Calculations on an O vacancy in a TiN(001)/amorphous HfO$_2$/TiN(001) stack (interface #1, 7.0 Å from the electrode's outermost atomic layer, in amorphous HfO$_2$, CN = 3 (Hf), 8.6×10¹³/cm²) with HSE (remark: one site in one model) yield a charge state at the electrode's Fermi level of 0.00 e, a number of Bader electrons that the electrode gains from the defect of 0.01 and a shortest distance across the vacancy, Hf-Hf of 3.29 Å.